Simulation summary

| Compound | Symmetry | Case | Method | Remark | Result |
|---|---|---|---|---|---|
| VCa₆O₈ | Fm3̄m | Na_Ca defect, 1 in 12 | DFT-HSE06 | - | net spin magnetisation per cell 1 Bohr magnetons; maximum local spin moment 0.479 Bohr magnetons |
| NbW2S5Te | Cm | - | rVV10 | - | K0 52 GPa |
| RhZrAs | F4̄3m | neutral As_Rh defect, 24-atom cell, from the pure elements | DFT-HSE06 | doubtful: it includes the strain energy of another functional's geometry | defect formation energy 5.20 eV |
| ZrTiVN3 | P3m1 | - | DFT-r2SCAN | - | unit cell dimension a 3.067 angstrom; c 7.422 angstrom |
| VTaHfC₂ | R3m | (112̄0) face, 6.2 Å film | r2SCAN+D3(BJ)-ATM | - | surface energy γ 3.49 J/m² |
| Sc₂TeSe | P6̄m2 | - | DFT-PBEsol | - | K0 79 GPa |
| Co₃FeSi₂ | C2/m | - | PBEsol+DMFT | - | long-time d-shell moment in the paramagnet (maximum over sites) 2.188 Bohr magnetons; max. instantaneous d moment 2.482 Bohr magnetons |
| TiCu₂MgS₄ | I4̄ | - | mBJ | doubtful | electron band mass 1.61 m_0 |
| MgCd4Zn3S8 | Pm | Hg substituting for Cd (site 3 of 4), 1 in 8 | r2SCAN+D3(BJ)+SOC | doubtful: it includes the strain energy of another functional's geometry | substitution energy E_sub 1.14 eV |
| Ta2Si | I4/mcm | Pt substituting for Ta, 1 in 16 | DFT-PBEsol | - | substitution energy E_sub 0.38 eV |
| Ti2Sn3SSe9 | Cm | - | HSE06+D3(BJ) | - | DOS near EF (about ±0.4 eV) 0.208 states/eV per atom |
| CeCr4Mn3O12 | Im-3 | neutral Mn vacancy, 40-atom cell | DFT-PBEsol | not the ground state | DOS near EF (about ±0.4 eV) 0.524 states/eV per atom; degree of spin polarisation around EF 64.53 %; net spin magnetisation per cell 43 Bohr magnetons; maximum local spin moment 3.293 Bohr magnetons |